Simulation summary

crystal & space group & case & method & remark & isotropic ¹³C hyperfine coupling a [MHz] & axial ¹³C hyperfine coupling b (A∥ = a + 2b) [MHz] & net spin on the atom (in its Voronoi cell) [electrons] \\
\hline
3C-SiC & F-43m & F on C's site, 3C polytype, charge +2, spin 1/2, about C3v symmetry, nucleus: C with 4 Si at 1.88 to 1.89 Å, 3.57 Å from the atom with the most spin, mean of 3 alike & PBEsol on HSE06 geometries & probably depends on the cell's size & 11.0 & 0.06 & 0.002 \\
cubic C & Fd-3m, #227 & substitutional magnesium, charge 0, spin 1, about C3v symmetry, nucleus: C with 4 C at 1.54 to 1.56 Å, 2.53 Å from the atom with the most spin, mean of 3 alike & PBEsol on HSE06 geometries & not a gapped ground state in this method & 2.72 & -0.50 & 0.010 \\